DFT results

| Compound | Case | Functional | Remark | Transition level above valence band of monolayer WS2 (+1/0) [eV] |
|---|---|---|---|---|
| O dangling bond (backed by two Hf) near the interface of amorphous HfO2 on monolayer WS2 | within non-crystalline HfO2, 1.2 Å from interface no. 1 | HISS | one site in one model; a metastable level in HSE06; the glass itself may hold the carrier; the same calculation in HSE06 missed its lab check | 0.14 |